Simulation summary

CuMnSeI (space group P4/nmm, tetragonal) by r2SCAN+rVV10 => maximum local moment m$_{max}$ 4.04 μ_B, spontaneous magnetization 0.00 T, magnetic energy difference ΔE = E$_{other}$ − E$_{FM}$ (lowest-energy other order) -446 meV per magnetic atom
CrSb$_3$O$_6$ (space group R3m, rhombohedral) by r2SCAN+U => maximum local moment m$_{max}$ 2.33 μ_B, spontaneous magnetization 0.00 T, magnetic energy difference ΔE = E$_{other}$ − E$_{FM}$ (lowest-energy other order) -1 meV per magnetic atom
rubidium manganese chloride (RbMnCl$_4$) (space group P2$_1$/c, monoclinic) by r2SCAN+U+rVV10 => maximum local moment m$_{max}$ 3.76 μ_B, spontaneous magnetization 0.28 T, magnetic energy difference ΔE = E$_{other}$ − E$_{FM}$ (lowest-energy other order) 2 meV per magnetic atom
KMnHCl$_2$ (space group P4/mmm, tetragonal) by r2SCAN+U+rVV10 => maximum local moment m$_{max}$ 3.85 μ_B, spontaneous magnetization 0.00 T, magnetic energy difference ΔE = E$_{other}$ − E$_{FM}$ (lowest-energy other order) -50 meV per magnetic atom
magnesium iron nickel boride (Mg$_2$FeNi$_5$B$_2$) (space group P4/mbm, tetragonal) by r2SCAN meta-GGA => maximum local moment m$_{max}$ 3.05 μ_B, spontaneous magnetization 0.44 T, absolute spin polarisation at the Fermi level 23 %, magnetic energy difference ΔE = E$_{other}$ − E$_{FM}$ (lowest-energy other order) 14 meV per magnetic atom
Mn2CrI4Br3 (space group R-3m) by r2SCAN+rVV10 => maximum local moment m$_{max}$ 4.51 μ_B, spontaneous magnetization 0.47 T, magnetic energy difference ΔE = E$_{other}$ − E$_{FM}$ (lowest-energy other order) 23 meV per magnetic atom
maricite sodium nickel phosphate by r2SCAN meta-GGA => maximum local moment m$_{max}$ 1.67 μ_B, spontaneous magnetization 0.00 T, magnetic energy difference ΔE = E$_{other}$ − E$_{FM}$ (lowest-energy other order) -9 meV per magnetic atom
beryllium vanadium oxide (BeV$_2$O$_4$) (space group Fd$\bar{3}$m, cubic) by DFT (PBE) => maximum local moment m$_{max}$ 1.07 μ_B, spontaneous magnetization 0.00 T, absolute spin polarisation at the Fermi level 0.0 %, magnetic energy difference ΔE = E$_{other}$ − E$_{FM}$ (lowest-energy other order) -61 meV per magnetic atom
FeRhSb (space group F-43m) by r2SCAN meta-GGA => maximum local moment m$_{max}$ 3.43 μ_B, spontaneous magnetization 0.84 T, absolute spin polarisation at the Fermi level 9 %, magnetic energy difference ΔE = E$_{other}$ − E$_{FM}$ (lowest-energy other order) 19 meV per magnetic atom
magnesium nickel aluminum oxide (Mg$_3$Ni$_2$Al$_2$O$_8$) (space group C2/m, monoclinic) by r2SCAN+U => maximum local moment m$_{max}$ 1.64 μ_B, spontaneous magnetization 0.00 T, magnetic energy difference ΔE = E$_{other}$ − E$_{FM}$ (lowest-energy other order) -133 meV per magnetic atom
magnesium nickel oxide (MgNi$_5$O$_6$) (space group C2/m, monoclinic) by r2SCAN+U (remark: the magnetic order is undecided) => maximum local moment m$_{max}$ 1.67 μ_B, spontaneous magnetization 0.21 T, magnetic energy difference ΔE = E$_{other}$ − E$_{FM}$ (lowest-energy other order) -90 meV per magnetic atom
double perovskite La$_2$NiOsO$_6$ by r2SCAN meta-GGA => maximum local moment m$_{max}$ 1.58 μ_B, spontaneous magnetization 0.00 T, magnetic energy difference ΔE = E$_{other}$ − E$_{FM}$ (lowest-energy other order) -45.2 meV per magnetic atom
Mo2Mn2FeB2 (space group Pmmn) by r2SCAN meta-GGA => maximum local moment m$_{max}$ 3.65 μ_B, spontaneous magnetization 0.00 T, absolute spin polarisation at the Fermi level 0.0 %, magnetic energy difference ΔE = E$_{other}$ − E$_{FM}$ (lowest-energy other order) -208.7 meV per magnetic atom
gadolinium titanium vanadium boride (GdTiVB$_6$) (space group Pmma, orthorhombic) by DFT (PBE) => maximum local moment m$_{max}$ 6.87 μ_B, spontaneous magnetization 0.93 T, absolute spin polarisation at the Fermi level 2 %, magnetic energy difference ΔE = E$_{other}$ − E$_{FM}$ (lowest-energy other order) 0.0 meV per magnetic atom
sodium manganese gallium arsenide (NaMnGa$_2$As) (space group P4/nmm, tetragonal) by r2SCAN meta-GGA => maximum local moment m$_{max}$ 3.93 μ_B, spontaneous magnetization 0.00 T, absolute spin polarisation at the Fermi level 0.0 %, magnetic energy difference ΔE = E$_{other}$ − E$_{FM}$ (lowest-energy other order) -325 meV per magnetic atom
barium iron chromium fluoride (BaFeCrF$_7$) (space group C2, monoclinic) by r2SCAN meta-GGA => maximum local moment m$_{max}$ 3.36 μ_B, spontaneous magnetization 0.00 T, magnetic energy difference ΔE = E$_{other}$ − E$_{FM}$ (lowest-energy other order) -23 meV per magnetic atom
double perovskite Ca$_2$ScOsO$_6$ by r2SCAN meta-GGA => maximum local moment m$_{max}$ 1.35 μ_B, spontaneous magnetization 0.00 T, magnetic energy difference ΔE = E$_{other}$ − E$_{FM}$ (lowest-energy other order) -50 meV per magnetic atom
iron vanadium fluoride (FeVF$_6$) (space group R$\bar{3}$, rhombohedral) by r2SCAN meta-GGA => maximum local moment m$_{max}$ 3.96 μ_B, spontaneous magnetization 0.35 T, magnetic energy difference ΔE = E$_{other}$ − E$_{FM}$ (lowest-energy other order) 32 meV per magnetic atom
uranium iridium silicide (U$_3$Ir$_2$Si$_4$) (space group P$\bar{6}$2m, hexagonal) by r2SCAN meta-GGA => maximum local moment m$_{max}$ 2.16 μ_B, spontaneous magnetization 0.00 T, absolute spin polarisation at the Fermi level 0.0 %, magnetic energy difference ΔE = E$_{other}$ − E$_{FM}$ (lowest-energy other order) -25 meV per magnetic atom
KNiP$_3$O$_9$ (space group R3, rhombohedral) by DFT (PBE) => maximum local moment m$_{max}$ 1.64 μ_B, spontaneous magnetization 0.11 T, magnetic energy difference ΔE = E$_{other}$ − E$_{FM}$ (lowest-energy other order) 0.0 meV per magnetic atom
iron aluminum fluoride (FeAlF$_5$) (space group Immm, orthorhombic) by DFT (PBE) => maximum local moment m$_{max}$ 3.32 μ_B, spontaneous magnetization 0.00 T, magnetic energy difference ΔE = E$_{other}$ − E$_{FM}$ (lowest-energy other order) -2 meV per magnetic atom
MnZrCl6 (space group R-3) by r2SCAN+U => maximum local moment m$_{max}$ 4.49 μ_B, spontaneous magnetization 0.00 T, magnetic energy difference ΔE = E$_{other}$ − E$_{FM}$ (lowest-energy other order) -1 meV per magnetic atom
manganese palladium fluoride (Mn$_2$PdF$_6$) (space group P$\bar{3}$1m, trigonal) by r2SCAN meta-GGA => maximum local moment m$_{max}$ 4.15 μ_B, spontaneous magnetization 0.79 T, magnetic energy difference ΔE = E$_{other}$ − E$_{FM}$ (lowest-energy other order) -138 meV per magnetic atom
cesium copper fluoride (CsCuF$_3$) (space group I4/mcm, tetragonal) by r2SCAN meta-GGA => maximum local moment m$_{max}$ 0.71 μ_B, spontaneous magnetization 0.00 T
RbCrICl$_2$ (space group Pc, monoclinic) by r2SCAN+U => maximum local moment m$_{max}$ 3.59 μ_B, spontaneous magnetization 0.30 T, magnetic energy difference ΔE = E$_{other}$ − E$_{FM}$ (lowest-energy other order) 2 meV per magnetic atom
potassium sodium manganese oxide (K$_3$Na$_2$Mn$_5$O$_{10}$) (space group C2/m, monoclinic) by r2SCAN+U+rVV10 => maximum local moment m$_{max}$ 3.33 μ_B, spontaneous magnetization 0.00 T, magnetic energy difference ΔE = E$_{other}$ − E$_{FM}$ (lowest-energy other order) -46 meV per magnetic atom
Heusler Ni$_2$FeAl by r2SCAN meta-GGA => maximum local moment m$_{max}$ 3.09 μ_B, spontaneous magnetization 0.94 T, absolute spin polarisation at the Fermi level 63 %
nickel vanadium oxide (NiVO$_3$) (space group Cc, monoclinic) by r2SCAN+U => maximum local moment m$_{max}$ 1.65 μ_B, spontaneous magnetization 0.00 T, magnetic energy difference ΔE = E$_{other}$ − E$_{FM}$ (lowest-energy other order) -11 meV per magnetic atom
sodium barium iodide (Na$_4$BaI$_5$) (space group P4/nmm, tetragonal) by r2SCAN meta-GGA => maximum local moment m$_{max}$ 0.24 μ_B, spontaneous magnetization 0.03 T, magnetic energy difference ΔE = E$_{other}$ − E$_{FM}$ (lowest-energy other order) 0.0 meV per magnetic atom
MnSiF$_6$ (manganese fluorosilicate) (space group P$\bar{3}$1c, trigonal) by r2SCAN+U => maximum local moment m$_{max}$ 4.31 μ_B, spontaneous magnetization 0.00 T, magnetic energy difference ΔE = E$_{other}$ − E$_{FM}$ (lowest-energy other order) -0.7 meV per magnetic atom
CuMnBr4 (space group P2/c) by r2SCAN+U+rVV10 => maximum local moment m$_{max}$ 4.41 μ_B, spontaneous magnetization 0.30 T, absolute spin polarisation at the Fermi level 100 %, magnetic energy difference ΔE = E$_{other}$ − E$_{FM}$ (lowest-energy other order) 5 meV per magnetic atom
lithium ruthenium arsenide (Li$_4$Ru$_7$As$_6$) (space group Im$\bar{3}$m, cubic) by DFT (PBE) => maximum local moment m$_{max}$ 0.62 μ_B, spontaneous magnetization 0.19 T, absolute spin polarisation at the Fermi level 23 %, magnetic energy difference ΔE = E$_{other}$ − E$_{FM}$ (lowest-energy other order) 22 meV per magnetic atom